Relaxed structures from a DFT study of these cases:
- an O vacancy with added F near the interface of amorphous HfO2 on monolayer WS2
- an O vacancy near the interface of amorphous HfO2 on monolayer WS2

They can include metastable forms and reference structures, such as a clean host or a free molecule. Learned potentials proposed many of the starting structures, and made any amorphous part.

A periodic cell (FH8Hf46O95S32W16, charge +1), relaxed in HSE06+D3(BJ):
198
Lattice="12.6808 0 0 0 10.9819 0 0 0 19.6542" pbc="T T T"
S 1.308 1.403 1.528
S 4.469 1.408 1.53
S 7.638 1.405 1.516
S 10.826 1.412 1.542
S 2.888 4.146 1.544
S 6.054 4.146 1.52
S 9.243 4.136 1.524
S 12.412 4.139 1.521
S 1.316 6.891 1.511
S 4.461 6.909 1.542
S 7.639 6.895 1.506
S 10.823 6.882 1.496
S 2.903 9.652 1.516
S 6.055 9.651 1.538
S 9.233 9.662 1.525
S 12.419 9.652 1.493
W 10.837 8.72 3.035
W 2.889 0.49 3.081
W 6.058 0.493 3.081
W 9.224 0.499 3.071
W 12.408 0.478 3.076
W 1.306 3.231 3.089
W 4.479 3.235 3.082
W 7.644 3.237 3.063
W 10.826 3.244 3.085
W 2.891 5.981 3.082
W 6.061 5.982 3.067
W 9.227 5.98 3.051
W 12.41 5.978 3.059
W 1.314 8.723 3.053
W 4.476 8.733 3.084
W 7.64 8.721 3.061
S 1.294 1.39 4.623
S 4.474 1.405 4.633
S 7.64 1.414 4.625
S 10.806 1.4 4.626
S 2.9 4.153 4.637
S 6.069 4.157 4.619
S 9.226 4.162 4.618
S 12.408 4.168 4.63
S 1.307 6.9 4.617
S 4.484 6.897 4.627
S 7.65 6.897 4.609
S 10.809 6.895 4.585
S 2.883 9.636 4.625
S 6.069 9.64 4.634
S 9.243 9.616 4.574
S 12.413 9.615 4.592
H 9.015 10.123 6.692
H 11.299 7.445 6.887
F 2.441 2.04 7.202
H 9.009 3.421 7.157
O 11.884 10.689 7.276
O 12.063 2.582 7.434
H 6.287 5.437 7.447
O 12.136 7.532 7.352
O 9.138 10.786 7.375
Hf 10.697 1.216 7.559
O 6.69 6.305 7.586
O 1.579 4.735 7.66
O 3.595 6.645 7.661
O 5.287 3.883 7.82
O 8.954 2.831 7.921
O 4.269 9.822 7.886
O 1.89 9.808 7.998
O 5.107 1.111 8.298
Hf 3.59 4.776 8.316
Hf 3.087 0.496 8.418
O 11.002 5.026 8.365
Hf 12.614 9.307 8.411
Hf 0.96 2.943 8.524
O 7.537 8.995 8.513
Hf 0.072 5.874 8.576
Hf 6.565 2.611 8.696
Hf 3.222 8.239 8.671
Hf 5.961 10.226 8.886
O 1.26 7.55 9.076
O 7.46 0.693 9.261
O 1.119 1.123 9.302
Hf 7.184 7.063 9.282
O 10.689 8.848 9.413
Hf 9.088 10.064 9.423
O 10.447 0.732 9.455
O 9.082 6.427 9.454
O 2.932 3.179 9.553
O 7.472 4.368 9.583
Hf 9.599 4.41 9.63
O 5.271 8.087 9.596
O 0.518 4.285 9.935
O 3.698 5.511 10.205
O 3.176 0.13 10.353
O 0.414 9.731 10.361
O 12.188 6.559 10.468
O 5.931 2.543 10.556
O 11.096 3.203 10.622
O 3.036 8.262 10.783
O 5.778 10.565 10.817
O 8.441 8.542 10.872
Hf 10.198 7.355 10.959
O 8.538 2.644 11.054
O 6.477 6.211 11.092
Hf 1.155 0.505 11.228
Hf 0.851 7.972 11.201
Hf 4.604 6.964 11.323
O 8.858 10.93 11.328
Hf 10.29 1.571 11.351
O 10.241 5.353 11.398
Hf 7.091 1.07 11.465
Hf 2.968 3.955 11.499
Hf 6.848 4.158 11.592
Hf 12.17 4.695 11.715
Hf 4.051 10.171 11.926
O 1.52 5.355 11.999
O 1.81 2.278 12.105
O 11.623 8.269 12.143
O 12.04 0.762 12.21
O 4.892 4.235 12.318
O 5.227 8.578 12.512
O 2.058 10.213 12.495
Hf 8.26 9.291 12.792
O 9.275 7.395 13.013
O 1.501 7.856 13.046
O 4.547 0.629 13.083
O 6.859 2.431 13.076
O 8.197 4.674 13.067
O 3.759 6.535 13.156
O 7.131 10.869 13.204
O 9.81 1.691 13.326
O 12.306 3.553 13.393
O 9.952 9.824 13.548
O 12.175 6.12 13.636
O 2.811 3.993 13.703
Hf 1.808 6.054 14.005
Hf 11.051 7.94 14.081
Hf 11.183 0.357 14.165
Hf 1.336 2.58 14.17
O 6.033 5.943 14.211
Hf 8.545 3.019 14.32
Hf 8.065 6.284 14.43
Hf 5.032 7.726 14.365
O 7.187 8.307 14.417
Hf 1.608 9.426 14.407
Hf 5.916 0.889 14.488
Hf 4.661 4.454 14.486
O 12.256 9.58 14.55
O 1.709 0.523 14.68
O 3.571 9.093 14.84
O 4.805 2.491 15.178
Hf 11.576 4.773 15.199
O 10.011 6.174 15.155
O 0.955 4.545 15.33
O 12.453 1.751 15.371
O 1.367 7.515 15.386
O 10.199 3.27 15.483
O 7.823 4.533 15.542
O 3.455 5.821 15.488
O 7.537 1.786 15.569
O 5.715 10.291 15.694
O 10.199 0.532 15.836
O 9.971 8.698 15.9
O 2.273 2.575 16.125
O 12.002 6.524 16.433
O 5.244 7.794 16.386
O 7.859 6.937 16.507
O 5.299 4.508 16.622
Hf 7.073 8.895 16.619
O 1.657 9.654 16.647
Hf 1.292 0.707 16.734
Hf 3.9 9.495 16.864
Hf 11.238 2.077 17.063
Hf 4.243 2.436 17.135
Hf 10.195 7.106 17.138
O 11.848 4.069 17.175
O 8.092 10.51 17.183
O 3.346 0.517 17.323
Hf 1.24 3.968 17.309
Hf 0.845 7.707 17.264
O 12.083 0.116 17.432
Hf 7.216 5.068 17.363
Hf 10.275 10.173 17.377
Hf 7.76 1.546 17.541
Hf 3.815 5.973 17.469
O 3.068 7.899 17.816
O 1.648 5.904 17.864
O 5.814 1.558 17.95
O 0.564 2.2 18.027
O 11.639 8.439 17.956
O 3.26 3.982 18.064
O 9.757 1.262 18.213
O 7.834 3.429 18.164
O 9.181 5.653 18.25
O 5.649 9.439 18.164
O 9.006 8.511 18.287
O 5.674 6.071 18.545
H 5.829 10.311 18.535
H 9.551 4.873 18.668
H 5.832 6.833 19.107
H 8.904 8.374 19.23

A periodic cell (FH8Hf46O95S32W16, net moment 1 μB), relaxed in HSE06+D3(BJ):
198
Lattice="12.6808 0 0 0 10.9819 0 0 0 19.6542" pbc="T T T"
S 1.281 1.39 1.538
S 4.443 1.396 1.534
S 7.613 1.393 1.522
S 2.863 4.13 1.545
S 6.031 4.13 1.525
S 9.221 4.124 1.532
S 12.387 4.124 1.531
S 1.289 6.878 1.513
S 4.435 6.9 1.541
S 7.617 6.882 1.512
S 10.799 6.868 1.506
S 2.878 9.641 1.52
S 6.031 9.645 1.538
S 9.211 9.645 1.539
S 12.397 9.64 1.497
S 10.802 1.399 1.562
W 10.825 8.706 3.04
W 2.862 0.479 3.082
W 6.031 0.479 3.082
W 9.188 0.489 3.079
W 12.388 0.455 3.083
W 1.285 3.218 3.093
W 4.45 3.224 3.082
W 7.623 3.226 3.066
W 10.796 3.238 3.095
W 2.866 5.965 3.077
W 6.033 5.968 3.064
W 9.202 5.963 3.057
W 12.386 5.964 3.061
W 1.287 8.71 3.053
W 4.456 8.726 3.08
W 7.602 8.707 3.062
S 1.272 1.378 4.624
S 4.449 1.394 4.63
S 7.608 1.405 4.627
S 10.78 1.387 4.631
S 2.879 4.144 4.635
S 6.043 4.146 4.614
S 9.198 4.151 4.623
S 12.387 4.157 4.629
S 1.288 6.886 4.61
S 4.458 6.886 4.615
S 7.621 6.882 4.603
S 10.788 6.882 4.585
S 2.862 9.622 4.618
S 6.042 9.63 4.633
S 9.216 9.597 4.568
S 12.396 9.598 4.595
H 9.012 10.127 6.662
H 11.387 7.445 6.787
H 8.984 3.416 7.136
F 2.452 2.05 7.211
O 12.167 7.535 7.346
O 11.908 10.705 7.29
H 6.293 5.442 7.424
O 9.155 10.763 7.37
Hf 10.697 1.217 7.519
O 12.057 2.592 7.459
O 6.686 6.307 7.6
O 1.587 4.736 7.666
O 3.607 6.644 7.671
O 5.297 3.881 7.828
O 8.94 2.841 7.915
O 4.28 9.822 7.89
O 1.903 9.808 8.006
O 5.118 1.112 8.3
Hf 3.599 4.775 8.312
Hf 3.1 0.497 8.411
O 11.014 5.03 8.37
Hf 12.627 9.307 8.402
Hf 0.966 2.944 8.522
O 7.545 8.992 8.517
Hf 0.084 5.878 8.569
Hf 6.581 2.613 8.687
Hf 3.234 8.24 8.673
Hf 5.973 10.228 8.881
O 1.274 7.548 9.084
O 7.471 0.69 9.256
O 1.136 1.126 9.303
Hf 7.194 7.063 9.284
O 10.438 0.746 9.432
O 10.705 8.85 9.414
Hf 9.102 10.064 9.409
O 9.092 6.427 9.453
O 2.945 3.183 9.559
O 7.48 4.373 9.586
Hf 9.609 4.409 9.623
O 5.282 8.088 9.601
O 0.532 4.286 9.938
O 3.708 5.514 10.205
O 3.191 0.132 10.349
O 0.427 9.732 10.358
O 12.199 6.56 10.466
O 5.947 2.541 10.553
O 11.108 3.205 10.62
O 3.049 8.266 10.786
O 5.791 10.565 10.814
O 8.454 8.54 10.871
O 8.551 2.643 11.045
Hf 10.21 7.356 10.955
O 6.489 6.212 11.098
Hf 1.171 0.506 11.223
Hf 0.862 7.974 11.199
Hf 10.302 1.568 11.333
Hf 4.616 6.963 11.324
O 8.871 10.928 11.32
O 10.251 5.354 11.395
Hf 7.106 1.069 11.458
Hf 2.978 3.959 11.497
Hf 6.858 4.156 11.591
Hf 12.18 4.697 11.71
Hf 4.064 10.169 11.92
O 1.53 5.36 12.001
O 1.823 2.278 12.105
O 11.635 8.269 12.14
O 12.051 0.763 12.197
O 4.903 4.234 12.315
O 5.24 8.58 12.512
O 2.072 10.214 12.492
Hf 8.271 9.289 12.788
O 9.288 7.394 13.011
O 1.514 7.858 13.045
O 4.559 0.623 13.084
O 6.873 2.428 13.071
O 8.21 4.672 13.064
O 3.771 6.537 13.156
O 7.144 10.869 13.2
O 9.822 1.693 13.313
O 12.32 3.557 13.389
O 9.963 9.825 13.541
O 12.187 6.124 13.64
O 2.822 3.996 13.703
Hf 1.819 6.057 14.007
Hf 11.061 7.943 14.08
Hf 11.194 0.362 14.155
Hf 1.348 2.583 14.168
O 6.046 5.945 14.205
Hf 8.557 3.016 14.318
Hf 8.079 6.283 14.43
Hf 5.048 7.728 14.366
O 7.201 8.304 14.415
Hf 1.618 9.427 14.407
Hf 5.93 0.886 14.488
Hf 4.672 4.459 14.488
O 12.268 9.585 14.539
O 1.722 0.524 14.675
O 3.58 9.088 14.84
O 4.816 2.49 15.17
Hf 11.588 4.775 15.201
O 10.025 6.174 15.154
O 0.968 4.548 15.33
O 12.463 1.751 15.361
O 1.365 7.518 15.386
O 10.212 3.27 15.474
O 7.834 4.532 15.537
O 3.465 5.827 15.487
O 7.55 1.784 15.569
O 5.726 10.283 15.685
O 10.211 0.53 15.824
O 9.99 8.694 15.892
O 2.283 2.577 16.119
O 12.013 6.515 16.448
O 5.256 7.791 16.385
O 7.875 6.934 16.503
O 5.312 4.513 16.605
Hf 7.084 8.887 16.631
O 1.667 9.656 16.642
Hf 1.304 0.708 16.729
Hf 3.912 9.495 16.864
Hf 11.25 2.075 17.059
Hf 4.254 2.437 17.129
Hf 10.208 7.108 17.145
O 11.861 4.064 17.169
O 8.104 10.509 17.162
O 3.358 0.518 17.309
Hf 1.253 3.968 17.31
Hf 0.857 7.708 17.27
O 12.096 0.115 17.417
Hf 7.233 5.065 17.366
Hf 10.287 10.174 17.372
Hf 7.768 1.539 17.546
Hf 3.829 5.975 17.474
O 3.075 7.9 17.805
O 5.821 1.558 17.935
O 1.664 5.904 17.857
O 11.65 8.446 17.946
O 0.575 2.196 18.017
O 7.853 3.422 18.148
O 3.273 3.983 18.052
O 9.77 1.251 18.199
O 9.191 5.65 18.241
O 5.658 9.436 18.157
O 9.014 8.517 18.278
O 5.688 6.043 18.536
H 5.834 10.285 18.577
H 9.551 4.906 18.73
H 5.832 6.674 19.245
H 8.918 8.434 19.23

A periodic cell (FH8Hf46O96S32W16, charge -1), relaxed in r2SCAN+rVV10:
199
Lattice="12.6808 0 0 0 10.9819 0 0 0 19.6542" pbc="T T T"
S 1.397 1.365 1.526
S 4.538 1.371 1.533
S 7.705 1.366 1.49
S 10.913 1.371 1.514
S 6.12 4.11 1.509
S 9.321 4.097 1.497
S 12.503 4.101 1.514
S 10.912 6.84 1.474
S 1.402 6.853 1.52
S 4.531 6.869 1.548
S 7.711 6.853 1.487
S 2.982 9.614 1.527
S 6.124 9.611 1.534
S 9.32 9.618 1.493
S 12.512 9.607 1.482
S 2.966 4.109 1.557
W 9.301 0.458 3.049
W 9.309 5.942 3.039
W 10.92 8.677 3.027
W 12.491 0.437 3.073
W 2.965 0.452 3.107
W 6.135 0.457 3.086
W 1.384 3.187 3.109
W 4.557 3.196 3.103
W 7.722 3.199 3.053
W 10.905 3.205 3.075
W 2.97 5.941 3.111
W 6.139 5.944 3.073
W 12.489 5.938 3.069
W 1.393 8.684 3.075
W 4.555 8.692 3.104
W 7.723 8.682 3.053
S 7.727 1.377 4.628
S 10.875 1.357 4.619
S 6.159 4.119 4.639
S 9.306 4.124 4.619
S 7.738 6.86 4.617
S 10.883 6.856 4.598
S 9.329 9.578 4.567
S 12.481 9.581 4.617
S 1.36 1.347 4.657
S 4.557 1.365 4.67
S 2.977 4.109 4.681
S 12.474 4.124 4.651
S 1.378 6.859 4.656
S 4.572 6.855 4.662
S 2.963 9.595 4.664
S 6.161 9.602 4.654
H 8.889 10.033 6.685
H 8.811 3.468 7.131
H 11.155 7.487 7.13
O 2.378 1.966 7.265
O 9.052 10.741 7.315
O 11.985 2.56 7.364
H 6.252 5.418 7.401
O 12.066 7.542 7.441
O 11.841 10.656 7.36
Hf 10.63 1.181 7.478
O 6.689 6.281 7.51
O 1.532 4.728 7.617
O 3.585 6.609 7.578
O 5.269 3.86 7.764
O 4.246 9.762 7.814
O 8.783 2.867 7.894
O 1.861 9.749 7.995
O 5.08 1.079 8.269
Hf 3.542 4.722 8.263
O 10.955 4.984 8.305
Hf 3.03 0.484 8.376
Hf 0.965 2.809 8.406
O 7.524 8.932 8.478
Hf 12.626 9.291 8.517
Hf 0.063 5.802 8.564
Hf 6.513 2.58 8.684
Hf 3.226 8.173 8.651
Hf 5.933 10.17 8.802
O 1.295 7.444 9.075
O 7.376 0.672 9.229
O 10.175 0.844 9.333
Hf 7.155 6.967 9.264
O 0.931 1.114 9.418
O 9.11 6.484 9.394
Hf 9.005 10.071 9.408
O 5.267 8.013 9.547
O 10.67 8.926 9.473
O 2.915 3.234 9.569
O 7.399 4.508 9.569
Hf 9.55 4.458 9.577
O 0.514 4.254 9.927
O 3.713 5.577 10.13
O 3.09 0.163 10.371
O 12.123 6.541 10.424
O 0.571 9.602 10.442
O 5.835 2.577 10.535
O 11.023 3.207 10.606
O 5.74 10.447 10.736
O 3.061 8.28 10.795
O 8.414 8.547 10.875
O 8.376 2.676 10.969
Hf 10.185 7.394 10.963
Hf 10.062 1.622 11.241
O 6.502 6.251 11.165
Hf 0.905 7.81 11.23
Hf 1.076 0.498 11.344
Hf 4.608 6.962 11.332
O 8.679 10.958 11.31
F 11.542 0.188 11.366
O 10.192 5.366 11.373
Hf 6.851 1.032 11.49
Hf 2.906 4.024 11.453
Hf 6.816 4.176 11.585
Hf 12.131 4.685 11.651
O 1.47 5.52 11.942
Hf 4.003 10.18 11.874
O 1.931 2.33 12.027
O 11.649 8.222 12.156
O 4.852 4.275 12.298
O 5.191 8.595 12.544
O 2.149 10.306 12.632
O 4.808 0.722 12.83
Hf 8.258 9.326 12.784
O 8.211 4.691 13.044
O 9.269 7.421 13.018
O 0.133 1.052 13.11
O 6.864 2.479 13.076
O 1.524 7.931 13.094
O 3.737 6.525 13.16
O 9.887 1.74 13.253
O 7.183 10.902 13.292
O 12.312 3.672 13.403
O 9.985 9.864 13.483
O 2.722 4.052 13.697
O 12.205 6.203 13.712
Hf 1.76 6.08 14.028
Hf 1.293 2.461 14.122
Hf 11.057 7.963 14.088
Hf 11.211 0.387 14.158
O 6.021 5.935 14.219
Hf 8.571 3.043 14.292
Hf 4.593 4.468 14.437
Hf 8.055 6.3 14.4
Hf 4.996 7.718 14.384
O 7.169 8.326 14.418
Hf 5.915 0.931 14.503
Hf 1.614 9.486 14.482
O 12.247 9.582 14.639
O 1.929 0.52 14.904
O 3.564 9.084 14.922
O 4.747 2.503 15.142
Hf 11.591 4.798 15.212
O 9.999 6.186 15.15
O 0.948 4.628 15.403
O 1.39 7.545 15.447
O 7.541 1.816 15.543
O 12.523 1.784 15.526
O 10.218 3.267 15.482
O 7.848 4.535 15.524
O 3.471 5.881 15.497
O 5.684 10.35 15.714
O 10.259 0.573 15.862
O 9.88 8.742 15.896
O 2.29 2.634 16.197
O 5.277 7.815 16.409
O 11.973 6.589 16.453
O 7.854 6.932 16.483
O 5.3 4.495 16.619
Hf 7.109 8.909 16.585
O 1.644 9.676 16.765
Hf 1.317 0.75 16.856
Hf 3.916 9.543 16.915
Hf 11.253 2.118 17.125
Hf 4.229 2.5 17.137
Hf 10.144 7.138 17.117
O 8.089 10.562 17.145
O 11.825 4.122 17.221
Hf 1.238 4.016 17.342
Hf 7.202 5.079 17.329
Hf 0.821 7.748 17.295
Hf 10.268 10.212 17.391
O 3.368 0.555 17.452
Hf 7.76 1.581 17.519
Hf 3.825 6.022 17.476
O 12.076 0.157 17.552
O 5.825 1.606 17.942
O 1.643 5.96 17.904
O 3.116 7.933 17.877
O 11.559 8.491 17.971
O 0.568 2.273 18.139
O 3.28 4.05 18.111
O 9.732 1.283 18.247
O 7.858 3.466 18.164
O 5.698 9.456 18.177
O 9.161 5.699 18.27
O 8.889 8.531 18.257
O 5.699 6.118 18.543
H 5.896 10.334 18.538
H 9.546 4.896 18.641
H 5.869 6.975 18.954
H 8.738 8.312 19.182

A periodic cell (FH8Hf46O96S32W16, charge -1), relaxed in r2SCAN+rVV10:
199
Lattice="12.6808 0 0 0 10.9819 0 0 0 19.6542" pbc="T T T"
S 1.409 1.476 1.512
S 4.551 1.481 1.523
S 7.713 1.475 1.481
S 10.922 1.48 1.5
S 2.981 4.22 1.547
S 6.133 4.215 1.505
S 9.329 4.2 1.491
S 12.512 4.208 1.502
S 10.92 6.944 1.461
S 1.414 6.962 1.507
S 4.545 6.98 1.539
S 7.718 6.957 1.478
S 2.994 9.722 1.515
S 6.136 9.723 1.523
S 9.33 9.728 1.474
S 12.524 9.715 1.468
W 9.311 0.565 3.035
W 7.733 3.304 3.05
W 9.318 6.048 3.028
W 7.735 8.791 3.039
W 10.929 8.786 3.01
W 12.501 0.546 3.057
W 2.976 0.562 3.093
W 6.146 0.565 3.078
W 1.395 3.297 3.096
W 4.569 3.304 3.095
W 10.916 3.31 3.066
W 12.5 6.046 3.055
W 2.982 6.052 3.1
W 6.149 6.051 3.066
W 1.405 8.793 3.063
W 4.567 8.802 3.093
S 1.369 1.456 4.64
S 7.739 1.479 4.622
S 10.884 1.459 4.605
S 6.169 4.227 4.634
S 9.318 4.232 4.611
S 12.485 4.232 4.641
S 1.389 6.967 4.642
S 7.748 6.97 4.607
S 10.892 6.966 4.58
S 6.173 9.709 4.643
S 9.341 9.687 4.553
S 12.49 9.689 4.603
S 4.566 1.473 4.66
S 2.988 4.217 4.67
S 4.582 6.967 4.654
S 2.974 9.707 4.653
H 8.997 9.96 6.766
H 8.781 3.517 7.096
H 11.263 7.367 7.071
O 2.403 1.895 7.235
O 12.044 2.518 7.306
H 6.295 5.428 7.446
O 12.18 7.415 7.368
O 11.802 10.645 7.446
O 9.093 10.71 7.358
Hf 10.601 1.227 7.47
O 1.556 4.67 7.62
O 6.734 6.29 7.564
O 3.618 6.578 7.563
O 5.295 3.851 7.732
O 8.777 2.841 7.792
O 4.301 9.709 7.874
O 1.892 9.671 7.99
Hf 3.568 4.693 8.234
O 5.096 1.048 8.254
Hf 3.069 0.417 8.357
Hf 1.006 2.753 8.363
O 11.025 4.846 8.455
Hf 12.631 9.211 8.464
Hf 0.097 5.737 8.597
O 7.583 8.964 8.561
Hf 6.536 2.562 8.664
Hf 3.268 8.112 8.689
Hf 5.987 10.196 8.865
O 1.323 7.382 9.11
O 7.408 0.694 9.238
O 10.099 1.046 9.309
Hf 7.201 7.042 9.287
O 10.659 8.656 9.276
O 0.963 1.054 9.377
O 2.99 3.142 9.536
O 9.074 6.305 9.472
Hf 9.194 10.077 9.458
O 7.429 4.329 9.585
O 5.271 7.965 9.611
Hf 9.56 4.273 9.695
O 0.68 4.177 10.006
O 3.629 5.559 10.093
O 3.114 0.109 10.357
O 12.153 6.454 10.448
O 0.52 9.568 10.401
O 5.863 2.543 10.537
O 11.127 3.098 10.693
O 3.062 8.202 10.85
O 5.743 10.508 10.792
Hf 10.196 7.29 10.925
O 8.499 8.52 10.868
F 10.91 10.499 10.896
O 8.521 2.632 11.085
O 6.532 6.204 11.127
Hf 0.9 7.782 11.223
Hf 1.112 0.445 11.264
O 8.651 10.932 11.331
Hf 10.29 1.43 11.378
Hf 2.794 3.981 11.364
O 10.224 5.272 11.433
Hf 4.612 6.823 11.373
Hf 6.973 1.066 11.472
Hf 6.803 4.143 11.568
Hf 12.15 4.612 11.668
Hf 4.001 10.092 11.867
O 1.469 5.509 11.979
O 1.812 2.267 12.091
O 11.63 8.151 12.146
O 4.795 4.4 12.21
O 12.174 0.92 12.471
O 5.247 8.528 12.495
O 2.078 10.226 12.572
Hf 8.236 9.307 12.764
O 4.558 0.57 13.03
O 9.236 7.379 13.018
O 6.762 2.466 13.081
O 8.159 4.672 13.063
O 1.478 7.878 13.105
O 9.763 1.639 13.345
O 3.726 6.552 13.253
O 7.108 10.878 13.26
O 12.299 3.601 13.429
O 9.938 9.825 13.525
O 2.72 4.019 13.661
O 12.183 6.152 13.744
Hf 1.746 6.052 14.044
Hf 1.288 2.549 14.142
Hf 11.019 7.924 14.056
Hf 11.168 0.344 14.219
O 5.997 5.947 14.232
Hf 8.512 3.004 14.284
Hf 4.579 4.478 14.424
Hf 8.037 6.276 14.415
Hf 5.032 7.765 14.37
O 7.177 8.317 14.438
Hf 1.584 9.429 14.444
Hf 5.85 0.878 14.485
O 12.219 9.551 14.607
O 1.701 0.517 14.733
O 3.543 9.084 14.889
O 4.733 2.514 15.126
Hf 11.544 4.772 15.232
O 9.984 6.183 15.17
O 12.427 1.749 15.415
O 0.916 4.546 15.382
O 10.162 3.26 15.488
O 7.816 4.518 15.541
O 3.377 5.738 15.544
O 1.364 7.507 15.456
O 7.493 1.789 15.552
O 5.682 10.283 15.714
O 10.147 0.548 15.887
O 9.869 8.728 15.933
O 2.246 2.583 16.139
O 5.235 7.777 16.406
O 11.966 6.517 16.508
O 7.831 6.917 16.51
O 5.279 4.48 16.635
Hf 7.083 8.882 16.612
O 1.627 9.657 16.713
Hf 1.272 0.713 16.769
Hf 3.887 9.494 16.895
Hf 11.201 2.08 17.093
Hf 4.217 2.47 17.104
Hf 10.141 7.115 17.138
O 11.804 4.067 17.221
O 8.049 10.523 17.231
O 3.337 0.523 17.339
Hf 1.213 3.972 17.333
Hf 7.18 5.057 17.344
Hf 0.808 7.709 17.308
Hf 10.229 10.177 17.421
O 12.048 0.119 17.47
Hf 7.734 1.56 17.514
Hf 3.791 5.965 17.486
O 5.79 1.574 17.925
O 1.615 5.905 17.924
O 3.062 7.893 17.858
O 11.569 8.469 17.983
O 0.545 2.205 18.072
O 3.24 3.978 18.1
O 7.815 3.436 18.185
O 5.647 9.407 18.188
O 9.72 1.279 18.262
O 9.156 5.658 18.264
O 8.907 8.49 18.304
H 9.542 4.855 18.632
O 5.663 6.095 18.554
H 5.854 10.277 18.561
H 5.819 6.957 18.961
H 8.755 8.256 19.224
